Computed values

InSnSbSe in R3m / hybrid DFT (HSE06) / computed fundamental gap including spin–orbit effects 0.00 eV